At the PBEsol ΔSCF on r2SCAN+rVV10 geometries level, a surface Mo atom (bonded to H and 10 Mo, and to C of the adsorbate; 0.1 Å above the adsorbate-free surface's top heavy atom) beside intact adsorbed Ta(NtBu)(NEt2)3 on bare (110)-oriented molybdenum surface (θ = 0.65 nm⁻²) (remark: its lab check passed, but had no case like this) shows an EB(Mo 3d5/2) (EF = 0, calibrated to one experimental line) of 227.71 eV and a ΔBE(Mo 3d5/2) vs. the substrate peak of -0.19 eV.